{"formula": "CaCu6HgW8O32", "sg": "C2", "xc": "r²SCAN+U", "remark": "the magnetic order is undecided", "net magnetic moment μ [Bohr magnetons per atom]": 0.04}
{"formula": "PdSn", "sg": "P6_3/mmc, hexagonal", "xc": "r²SCAN", "ΔHf [eV atom⁻¹]": -0.49}
{"formula": "InGaN2", "sg": "P3m1, trigonal", "xc": "r²SCAN", "compression modulus [GPa]": 161}
{"formula": "orthorhombic PtSi", "sg": "Pnma", "case": "(101) surface", "xc": "r²SCAN", "workfunction [eV]": 5.05, "lab value": "PtSi (Pnma): work function 4.97 eV"}